With DFT-r2SCAN, we obtain for a neutral vacancy on the oxygen sublattice (V_O) (site 1 of 3) in Sr3Gd4O9 (space group R3) (periodic cell with 32 atoms) a net spin moment of the cell of 56 μB and a largest spin moment on one atom of 6.796 μB.